Ac₂CuTiO₆ (No. 14)
functional: r²SCAN+U
net magnetic moment μ: 0.00 μB per atom

BaIr₂Zn₂B (No. 123)
functional: r²SCAN
net magnetic moment μ: 0.00 μB per atom

HgC₂O₂N₂ (No. 64)
functional: r²SCAN
net magnetic moment μ: 0.00 μB per atom

SrY₂Si₆ (No. 141)
functional: r²SCAN
net magnetic moment μ: 0.00 μB per atom

RuSiS (No. 31)
functional: r²SCAN
net magnetic moment μ: 0.00 μB per atom

ScTc₂As (No. 63)
functional: r²SCAN
net magnetic moment μ: 0.00 μB per atom

CrB₂ (No. 166)
functional: r²SCAN
net magnetic moment μ: 0.00 μB per atom

Y₃Pd₂ (No. 12)
functional: r²SCAN
net magnetic moment μ: 0.10 μB per atom

Mo₂Cr₃Si (No. 194)
functional: r²SCAN
remark: the magnetic order is undecided
net magnetic moment μ: 0.00 μB per atom

Rb₂CuRhBr₆ (No. 225)
functional: r²SCAN+rVV10
net magnetic moment μ: 0.00 μB per atom

PbCu(AsO₄)(OH) (No. 62)
functional: r²SCAN
net magnetic moment μ: 0.11 μB per atom

Cu₂HfIn (No. 225)
functional: r²SCAN
net magnetic moment μ: 0.00 μB per atom

nitratine (NaNO₃)
functional: r²SCAN
net magnetic moment μ: 0.00 μB per atom

Lu₂Hf₂O₇ (No. 1)
functional: r²SCAN
net magnetic moment μ: 0.00 μB per atom

Tc₄Al₁₁ (No. 12)
functional: r²SCAN
net magnetic moment μ: 0.00 μB per atom

H₅P₃O₁₀ (No. 1)
functional: r²SCAN+rVV10
net magnetic moment μ: 0.00 μB per atom

U6Ni6Sb5As3 (R3)
functional: r²SCAN+rVV10
net magnetic moment μ: 0.60 μB per atom

Cd2(CN2)Cl2 (C2/m)
functional: r²SCAN
net magnetic moment μ: 0.00 μB per atom

DyRh₂Be₂ (No. 164)
functional: GGA-PBE
remark: 4f moments left out
net magnetic moment μ: 0.00 μB per atom

Ba₃MoO₆ (No. 148)
functional: HSE
net magnetic moment μ: 0.00 μB per atom

CsCdP (No. 129)
functional: r²SCAN+rVV10
net magnetic moment μ: 0.00 μB per atom

CuV₂O₆ (No. 2)
functional: r²SCAN+U
remark: the magnetic order is undecided
net magnetic moment μ: 0.00 μB per atom

CuMn2F6 (P2)
functional: r²SCAN+U
net magnetic moment μ: 1.00 μB per atom

V₅Re₂B₈ (No. 71)
functional: GGA-PBE
net magnetic moment μ: 0.00 μB per atom

Sr₂CoSbO₆ (No. 2)
functional: r²SCAN
net magnetic moment μ: 0.00 μB per atom

CsGdZnO3 (Cmcm)
functional: r²SCAN
net magnetic moment μ: 0.00 μB per atom

MgZrNb₂N₄ (No. 51)
functional: r²SCAN
net magnetic moment μ: 0.00 μB per atom

PdMoF6 (R-3)
functional: r²SCAN+U
net magnetic moment μ: 0.00 μB per atom

RbNaS3 (Cmc21)
functional: r²SCAN+rVV10
net magnetic moment μ: 0.00 μB per atom

Pb₂TiTcO₆ (No. 38)
functional: r²SCAN+U
net magnetic moment μ: 0.00 μB per atom

Li₅Lu₅Mg₂O₁₂ (No. 51)
functional: r²SCANh
net magnetic moment μ: 0.00 μB per atom

YPt2Tl (P63/mmc)
functional: r²SCAN
net magnetic moment μ: 0.00 μB per atom